Computed values

1. tetragonal BaCaTi₂O₆ [#121], biaxial ε_∥ = +1.2%, (100) plane: DFT-PBEsol unit-cell edge length c 7.965 Å, calculated density 5.086 g cm⁻³, ⟨d_NN⟩ 2.097 Å, shortest center-to-vertex distance in the O coordination polyhedron 1.964 Å, maximum first-shell O–neighbour separation r_max 1.992 Å, relative change in the (100) interplanar spacing -0.789 %
2. sulvanite-type Cu3NbS4 [P-43m]: DFT-PBE arithmetic mean of the Voigt and Reuss shear moduli 24.64 GPa, Young's modulus (Voigt–Reuss–Hill average) 60.96 GPa, C11 90.78 GPa, C12 12.51 GPa, C44 17.92 GPa